First-principles data

We ran r²SCAN+U shifted to the HSE06 gap on BaFe2Si2O7 (P21/c) and found that its threshold energy for direct absorption of 1 per micrometer is 3.88 eV, its calculated optical absorption onset relative to E_g is 0.55 eV, its threshold energy for direct absorption of 10 per micrometer is 6.01 eV, its linear absorption coefficient (direct transitions, 589 nm) is 0.00 per μm and its ideal solar cell efficiency for a 0.5 μm thick absorber with direct absorption only is 0.2 %.
We ran r2SCAN meta-GGA on Na3Rh3PuS8 (R-3m) and found that its volume is 19.4 Å³/atom.
We ran r2SCAN meta-GGA on monoclinic Zn₃SnF₈ (Cm) (remark: elastically unstable) and found that its stiffness matrix element C44 is 9.3 GPa, its stiffness matrix element C55 is 9.3 GPa, its stiffness matrix element C66 is -1.4 GPa, its stiffness matrix element C15 is -10.4 GPa, its stiffness matrix element C25 is -1.2 GPa and its stiffness matrix element C35 is -3.7 GPa.
When ScB12C2 (Imma) is calculated with r2SCAN meta-GGA (remark: metallic, and in good metals electrons carry most of the heat), the B/G ratio is 0.99, the longitudinal wave speed c_L is 13.8 km s⁻¹, the shear wave velocity is 9.04 km s⁻¹, the Debye-averaged speed of sound is 9.91 km s⁻¹, the Debye temperature is 1521 K and the κ_ph,min is 4.7 W/m·K.
When monoclinic MgMn₂S₄ (P2/m) is calculated with r2SCAN meta-GGA, the stiffness matrix element C11 is 89.7 GPa, the stiffness matrix element C12 is 29.8 GPa, the stiffness matrix element C13 is 3.5 GPa, the stiffness matrix element C22 is 150 GPa, the stiffness matrix element C23 is 31.2 GPa and the stiffness matrix element C33 is 70.0 GPa.
We ran r²SCAN+rVV10 on KNaNp2Br8 (P-1) and found that its electron effective mass along c is 11 m0.
We ran r²SCAN+U on orthorhombic Ba₂UO₄ (Pbam) and found that its number of electrons in occupied 5p states per Ba atom is 5.8, its Ba 5p-band center vs. VBM (occupied states) is -13.30 eV, its number of electrons in occupied 6d states per U atom is 1.5, its U 6d-band center vs. VBM (occupied states) is -4.62 eV, its number of electrons in occupied 5f states per U atom is 2.8 and its U 5f-band center vs. VBM (occupied states) is -1.28 eV.
When rhombohedral Zr₃Fe₇B₂ (R-3m) is calculated with r2SCAN meta-GGA, the stiffness matrix element C11 is 267 GPa, the stiffness matrix element C12 is 76.2 GPa, the stiffness matrix element C13 is 111 GPa, the stiffness matrix element C33 is 276 GPa, the stiffness matrix element C44 is 84.3 GPa and the stiffness matrix element C14 is 6.3 GPa.
When monoclinic C₈H₂₂N₂O₇ (P2₁) is calculated with HSE06 hybrid DFT, the calculated E_g is 6.49 eV.
We ran r2SCAN meta-GGA on orthorhombic La₂AgAl₃ (Fmmm) and found that its d_NN(Al–Al) is 2.62 angstrom, its d_NN(Ag–Al) is 2.70 angstrom and its d_NN(La–Ag) is 3.33 angstrom.
When hexagonal InAlO₃ (P6₃/mmc) is calculated with r²SCAN shifted to the HSE06 gap, the refractive index at 589 nm (E ⊥ c) is 1.89 and the refractive index n_c at 589 nm is 1.85.
We ran r²SCAN+rVV10 on C8H6Br2O4 (P21/c) and found that its number of electrons in occupied 2p states per C atom is 2.4, its C 2p-band center vs. VBM (occupied states) is -5.79 eV, its number of electrons in occupied 1s states per H atom is 0.7, its H 1s-band center vs. VBM (occupied states) is -5.45 eV, its number of electrons in occupied 2p states per O atom is 4.3 and its O 2p-band center vs. VBM (occupied states) is -4.38 eV.